Simulation summary

Li₂Sr₆SbAsO₁₂ (R-3), -1.6% (11-20) biaxial strain by r2SCAN -> volume per atom 13 Å³/atom